When the etch step (*Ge)2(*GeH)Si(OH) + H2O(g) → (*Ge)2Si(OH)2 + *GeH2 (H2O breaking the Si-Ge dimer bond) on (100) surface of Si$_{0.5}$Ge$_{0.5}$ in the 2×1 reconstruction with one H at each end of every dimer (at the Si atom initially bonded to one O (1.66 Å) and three Ge (2.39, 2.39, 2.46 Å), 2.46 Å bond cleaved, 1.22 nm² surface cell) is calculated with transition-state theory on RPBE//r²SCAN+rVV10 (remark: r2SCAN+rVV10 missed its lab check on barriers; one random arrangement of the alloy), the log10 of the rate of crossing the barrier in s⁻¹ (from the gas at 1 Torr, per free site, 25 °C) is -19.8, the log10 of the rate of crossing the barrier in s⁻¹ (from the gas at 1 Torr, per free site, 250 °C) is -10.4, the log10 of the rate of crossing the barrier in s⁻¹ (from the gas at 1 Torr, per free site, 600 °C) is -5.2 and the log10 of the rate constant of crossing the barrier in s⁻¹ (from the adsorbed state, 25 °C) is -11.8. We ran transition-state theory on HSE06-D3(BJ)//r²SCAN+rVV10 on the reaction N-AlMe2* + H → N-AlMe* + CH4 (ligand's removal by a hydrogen atom; following N-H* + AlMe3 → N-AlMe2* + CH4; the grafted Al is bonded to one N and one NH2 of the surface) on AlN(10-10), with one NH2 on each top Al and one H on each top N (0.93 nm² cell) (remark: not checked against measurements) and found that its log10 of the rate of crossing the barrier in s⁻¹ (from the gas at 1 Torr, per free site, 100 °C) is -5.6, its log10 of the rate of crossing the barrier in s⁻¹ (from the gas at 1 Torr, per free site, 200 °C) is -3.3, its log10 of the rate of crossing the barrier in s⁻¹ (from the gas at 1 Torr, per free site, 300 °C) is -1.8 and its log10 of the rate of crossing the barrier in s⁻¹ (from the gas at 1 Torr, per free site, 400 °C) is -0.7. We ran transition-state theory on HSE06-D3(BJ)//r²SCAN+rVV10 with a ωB97M-V cluster correction on the etch step H2O2(g) → H2O (near the surface, with no covalent bond to it) + O (on its neighbour Si and the site's own Si), with the surface's Si-Si (the named bond) parted (the first reaction of H2O2 near the Si-Si back bond of (*Si)2SiF2; once the site has reacted with 1 HF) on Si(100)-(2×1):H with one H on each dimer atom (lateral cell area of 1.18 nm²) (remark: r2SCAN+rVV10 missed its lab check on barriers; another bond may react more easily) and found that its log10 of the rate of crossing the barrier in s⁻¹ (from the gas at 1 Torr, per free site, 25 °C) is -11.4, its log10 of the rate of crossing the barrier in s⁻¹ (from the gas at 1 Torr, per free site, 250 °C) is -5.7, its log10 of the rate of crossing the barrier in s⁻¹ (from the gas at 1 Torr, per free site, 600 °C) is -2.4, its log10 of the rate constant of crossing the barrier in s⁻¹ (from the adsorbed state, 25 °C) is -5.5, its log10 of the rate constant of crossing the barrier in s⁻¹ (from the adsorbed state, 250 °C) is 2.0 and its log10 of the rate constant of crossing the barrier in s⁻¹ (from the adsorbed state, 600 °C) is 6.0. We ran transition-state theory on HSE06-D3(BJ)//r²SCAN+rVV10 on the etch step SF6(g) → 2 F (each on 2 Hf) + SF4 (on 1 O) (SF6 breaking its S-F bond) on clean monoclinic HfO$_{2}$(001) surface (lateral cell area of 1.06 nm²) (remark: not checked against measurements; the surface is metastable, as it has a lower form) and found that its log10 of the rate of crossing the barrier in s⁻¹ (from the gas at 1 Torr, per free site, 25 °C) is -16.4, its log10 of the rate of crossing the barrier in s⁻¹ (from the gas at 1 Torr, per free site, 250 °C) is -7.8, its log10 of the rate of crossing the barrier in s⁻¹ (from the gas at 1 Torr, per free site, 600 °C) is -3.0, its log10 of the rate constant of crossing the barrier in s⁻¹ (from the adsorbed state, 25 °C) is -10.7, its log10 of the rate constant of crossing the barrier in s⁻¹ (from the adsorbed state, 250 °C) is -0.2 and its log10 of the rate constant of crossing the barrier in s⁻¹ (from the adsorbed state, 600 °C) is 5.5. When the etch step (*O)2SiF2 + NH3(g) → (*O)SiF2(NH2) + *OH (NH3 breaking the Si-O back bond) on SiO$_{2}$(0001) (α-quartz, 9.7 geminal SiOH/nm²) (periodic slab with a lateral area of 1.44 nm²) is calculated with transition-state theory on RPBE//r²SCAN+rVV10 (remark: r2SCAN+rVV10 missed its lab check on barriers; a higher saddle may lie on the way), the log10 of the rate of crossing the barrier in s⁻¹ (from the gas at 1 Torr, per free site, 250 °C) is -14.7, the log10 of the rate of crossing the barrier in s⁻¹ (from the gas at 1 Torr, per free site, 600 °C) is -8.3, the log10 of the rate constant of crossing the barrier in s⁻¹ (from the adsorbed state, 25 °C) is -23.3, the log10 of the rate constant of crossing the barrier in s⁻¹ (from the adsorbed state, 250 °C) is -8.6 and the log10 of the rate constant of crossing the barrier in s⁻¹ (from the adsorbed state, 600 °C) is -0.9. When the ligand transfer F* + SiHCl(CH3)2 → Cl* + SiHF(CH3)2, which hands Cl to a top Al atom (originally bonded to 2 O and 2 F) on fluorine-passivated α-Al$_{2}$O$_{3}$(0001) with 10.2 fluorine atoms per nm² (lateral cell area of 1.37 nm²) is calculated with transition-state theory on HSE06-D3(BJ)//r²SCAN+rVV10 (remark: r2SCAN+rVV10 missed its lab check on barriers; the starting site has a lower form), the log10 of the rate of crossing the barrier in s⁻¹ (from the gas at 1 Torr, per free site, 150 °C) is 3.1, the log10 of the rate of crossing the barrier in s⁻¹ (from the gas at 1 Torr, per free site, 250 °C) is 2.6, the log10 of the rate of crossing the barrier in s⁻¹ (from the gas at 1 Torr, per free site, 350 °C) is 2.3, the log10 of the rate constant of crossing the barrier in s⁻¹ (from the adsorbed state, 150 °C) is 6.7, the log10 of the rate constant of crossing the barrier in s⁻¹ (from the adsorbed state, 250 °C) is 7.7 and the log10 of the rate constant of crossing the barrier in s⁻¹ (from the adsorbed state, 350 °C) is 8.5. When the reaction SiH2Cl2(g) → SiHCl2* + H* (dissociative adsorption) at two neighbouring atoms of a step's edge (bare C and bare C) on stepped 4H-SiC(0001) surface with bilayer steps, H-terminated except at the reaction site (2.62 nm² slab cell) is calculated with transition-state theory on ωB97M-V//r²SCAN+rVV10 (remark: r2SCAN+rVV10 missed its lab check on barriers; a spin crossing wasn't calculated), the log10 of the rate of crossing the barrier in s⁻¹ (from the gas at 1 Torr, per free site, 1100 °C) is 2.6, the log10 of the rate of crossing the barrier in s⁻¹ (from the gas at 1 Torr, per free site, 1350 °C) is 2.7, the log10 of the rate of crossing the barrier in s⁻¹ (from the gas at 1 Torr, per free site, 1600 °C) is 2.8 and the log10 of the rate constant of crossing the barrier in s⁻¹ (from the adsorbed state, 1100 °C) is 11.4. We ran transition-state theory on RPBE//r²SCAN+rVV10 on the reaction Ge2H6(g) → GeH3* + GeH3* (dissociative adsorption) at the two atoms of one dimer (bare Ge and bare Ge) on otherwise Cl-covered Ge(001)-2×1 (2.56 nm² cell) (remark: r2SCAN+rVV10 missed its lab check on barriers; a lower path may exist) and found that its log10 of the rate of crossing the barrier in s⁻¹ (from the gas at 1 Torr, per free site, 300 °C) is -7.8, its log10 of the rate of crossing the barrier in s⁻¹ (from the gas at 1 Torr, per free site, 400 °C) is -6.4 and its log10 of the rate of crossing the barrier in s⁻¹ (from the gas at 1 Torr, per free site, 500 °C) is -5.3. We ran transition-state theory on RPBE//r²SCAN+rVV10 on the etch step *NH + HBr(g) → Br (on 1 Ti) + *NH-H (HBr splitting its H-Br bond; once the site has reacted with 1 HBr) on clean (100) surface of TiN (lateral cell area of 1.16 nm²) (remark: not checked against measurements) and found that its log10 of the rate of crossing the barrier in s⁻¹ (from the gas at 1 Torr, per free site, 250 °C) is -1.2, its log10 of the rate of crossing the barrier in s⁻¹ (from the gas at 1 Torr, per free site, 600 °C) is 0.5, its log10 of the rate constant of crossing the barrier in s⁻¹ (from the adsorbed state, 25 °C) is 3.2 and its log10 of the rate constant of crossing the barrier in s⁻¹ (from the adsorbed state, 250 °C) is 7.4. We ran transition-state theory on rev-vdW-DF2//r²SCAN+rVV10 on the reaction NH3(g) → NH2* + H* (dissociative adsorption; NH2 goes to the Ga atom and H to the N atom) at two bonded surface atoms (bare Ga and bare N) on Sc-substituted bare GaN(10$\bar{1}$0) (single Sc, nearest same-type top-layer site not bonded to the reaction site) (1.32 nm² slab cell) (remark: r2SCAN+rVV10 missed its lab check on barriers) and found that its log10 of the rate of crossing the barrier in s⁻¹ (from the gas at 1 Torr, per free site, 1100 °C) is 4.7. When the reaction N-H* + SiH3(NSi2H6) → N-SiH2(NSi2H6)* + H2 (first ligand exchange) on β-Si$_{3}$N$_{4}$(0001) with mixed NH$_{2}$ (6.0 per nm²) and NH (6.0 per nm²) termination (1.50 nm² slab cell) is calculated with transition-state theory on HSE06-D3(BJ)//r²SCAN+rVV10 (remark: r2SCAN+rVV10 missed its lab check on barriers), the log10 of the rate of crossing the barrier in s⁻¹ (from the gas at 1 Torr, per free site, 100 °C) is -7.2, the log10 of the rate of crossing the barrier in s⁻¹ (from the gas at 1 Torr, per free site, 200 °C) is -5.9, the log10 of the rate of crossing the barrier in s⁻¹ (from the gas at 1 Torr, per free site, 300 °C) is -5.1, the log10 of the rate of crossing the barrier in s⁻¹ (from the gas at 1 Torr, per free site, 400 °C) is -4.5, the log10 of the rate constant of crossing the barrier in s⁻¹ (from the adsorbed state, 100 °C) is -2.4 and the log10 of the rate constant of crossing the barrier in s⁻¹ (from the adsorbed state, 200 °C) is 0.4. When the etch step *Zr + *OH + HBr(g) → *Zr-Br + H2O(g) (HBr turning OH into H2O; once the site has reacted with 1 HBr) on clean monoclinic ZrO$_{2}$($\bar{1}$11) surface (lateral cell area of 1.33 nm²) is calculated with transition-state theory on RPBE//r²SCAN+rVV10 (remark: not checked against measurements), the log10 of the rate of crossing the barrier in s⁻¹ (from the gas at 1 Torr, per free site, 600 °C) is 1.8. When the ligand transfer F* + GeCl4 → Cl* + GeFCl3, which hands Cl to a top Zn atom (originally bonded to 4 F and 1 O) on fluorinated w-ZnO(10$\bar{1}$0) (11.9 F/nm²) (lateral cell area of 1.34 nm²) is calculated with transition-state theory on RPBE//r²SCAN+rVV10 (remark: r2SCAN+rVV10 missed its lab check on barriers; the surface is metastable, as it has a lower form), the log10 of the rate of crossing the barrier in s⁻¹ (from the gas at 1 Torr, per free site, 150 °C) is -12.2, the log10 of the rate of crossing the barrier in s⁻¹ (from the gas at 1 Torr, per free site, 250 °C) is -9.7 and the log10 of the rate of crossing the barrier in s⁻¹ (from the gas at 1 Torr, per free site, 350 °C) is -8.0.